Calculations on Bi2 C1 N1 Ti4 (P3̄m1) with r2SCAN yield an average net Bader charge per Ti atom of 1.43 e, an average net Bader charge per C atom of -2.16 e, an average net Bader charge per Bi atom of -0.81 e and an average net Bader charge per N atom of -1.96 e. Calculations on TlPdRhF6 (P312) with r2SCAN yield an average net Bader charge per Tl atom of 0.95 e, an average net Bader charge per Pd atom of 1.30 e, an average net Bader charge per Rh atom of 1.66 e and an average net Bader charge per F atom of -0.65 e. Calculations on Ba1 Ca1 O6 Se1 Sr1 (F4̄3m) with r2SCAN yield an average net Bader charge per Ba atom of 1.58 e, an average net Bader charge per Sr atom of 1.65 e, an average net Bader charge per Ca atom of 1.57 e, an average net Bader charge per Se atom of 2.93 e and an average net Bader charge per O atom of -1.29 e. Calculations on Co1 S1 Se2 Y4 (P2/m) with r2SCAN yield an average net Bader charge per Y atom of 1.68 e, an average net Bader charge per Co atom of -2.15 e, an average net Bader charge per Se atom of -1.49 e and an average net Bader charge per S atom of -1.60 e. Calculations on La2 Pt1 Zn3 (Pmm2) with r2SCAN yield an average net Bader charge per La atom of 1.47 e, an average net Bader charge per Pt atom of -1.50 e and an average net Bader charge per Zn atom of -0.48 e. Calculations on NaTl3Sb2Te6 (C2/m) with r²SCAN+rVV10 yield an average net Bader charge per Na atom of 0.83 e, an average net Bader charge per Tl atom of 0.44 e, an average net Bader charge per Sb atom of 0.63 e and an average net Bader charge per Te atom of -0.57 e. With r2SCAN, we obtain for B3 O10 Sm1 Yb4 (Cm) an average net Bader charge per Sm atom of 2.18 e, an average net Bader charge per Yb atom of 1.67 e, an average net Bader charge per B atom of 2.38 e and an average net Bader charge per O atom of -1.60 e. With r2SCAN, we obtain for Sr2BiAlO6 (I4/m) an average net Bader charge per Sr atom of 1.62 e, an average net Bader charge per Bi atom of 2.63 e, an average net Bader charge per Al atom of 2.60 e and an average net Bader charge per O atom of -1.41 e. Calculations on Al1 Fe1 Pt1 Ti1 (F4̄3m) with r2SCAN yield an average net Bader charge per Ti atom of 1.47 e, an average net Bader charge per Fe atom of -0.58 e, an average net Bader charge per Pt atom of -2.70 e and an average net Bader charge per Al atom of 1.81 e. Calculations on Ag6 Ba1 Ge2 (P4/mmm) with r2SCAN yield an average net Bader charge per Ba atom of 1.28 e, an average net Bader charge per Ag atom of -0.09 e and an average net Bader charge per Ge atom of -0.38 e. Calculations on C16H16CaO5S (Cmc21) with r²SCAN+rVV10 yield an average net Bader charge per Ca atom of 1.67 e, an average net Bader charge per H atom of 0.08 e, an average net Bader charge per C atom of 0.15 e, an average net Bader charge per O atom of -1.32 e and an average net Bader charge per S atom of 1.26 e. Calculations on Br1 Cs1 F8 H2 (C2/m) with r2SCAN yield an average net Bader charge per Cs atom of 0.96 e, an average net Bader charge per H atom of 0.75 e, an average net Bader charge per Br atom of 2.41 e and an average net Bader charge per F atom of -0.61 e.